Simulation summary

HSE06 on r2SCAN geometries predicts that an O atom (bonded to 4 In; 2.81 Å from the defect) at an O vacancy (charge +2; the missing O was bonded to 4 In; nearest metals In at 1.8 Å, In at 2.3 Å, In at 2.5 Å, In at 2.8 Å and Ga at 3.5 Å) in In-Ga-O in the amorphous phase (In:Ga at. ratio 2:1) (remark: such values missed their lab check; a learned potential made the glass; includes a lasting rearrangement of the glass) has a C_Q (e²qQ/h) of ¹⁷O of 4.35 MHz.
HSE06 on r2SCAN geometries predicts that an O atom (bonded to 2 In and 1 Ga; 3.63 Å from the defect) at an O vacancy (charge 0; the missing O was bonded to 1 In and 2 Ga; nearest metals Ga at 1.3 Å, Ga at 1.4 Å, In at 2.6 Å, Ga at 3.3 Å and In at 3.7 Å) in amorphous In-Ga oxide (In:Ga = 1:5) (remark: such values missed their lab check; a learned potential made the glass) has a C_Q (e²qQ/h) of ¹⁷O of 5.74 MHz.
HSE06 on r2SCAN geometries gives an O atom (neighbours Ga at 2.02 Å (which has 4 O), In at 2.10 Å (5 O), Ga at 2.20 Å (5 O), In at 2.23 Å (5 O); 2.4 Å from the defect) at an O vacancy (charge 0; the missing O was bonded to 3 In and 1 Ga; nearest metals Ga at 1.8 Å, In at 2.0 Å, In at 2.0 Å, In at 2.8 Å and In at 3.6 Å) in In-Ga-O in the amorphous phase (In:Ga at. ratio 1:2) (remark: such values missed their lab check; a learned potential made the glass) a C_Q (e²qQ/h) of ¹⁷O of 3.30 MHz and an asymmetry parameter of the nuclear quadrupole interaction of 0.74.
LAK on r2SCAN geometries predicts that an O atom (bonded to 1 Ga and 2 Zn; 2.85 Å from the defect) at an O vacancy holding two H (charge 0; as two H on metals; the missing O was bonded to 1 Ga and 3 Zn; nearest metals Ga at 1.6 Å, Zn at 2.1 Å, Zn at 2.2 Å, Zn at 3.0 Å and Zn at 3.5 Å) in Ga-Zn-O in the amorphous phase (Ga:Zn at. ratio 1:5) (remark: such values missed their lab check; a learned potential made the glass; includes a lasting rearrangement of the glass) has a C_Q (e²qQ/h) of ¹⁷O of 4.50 MHz.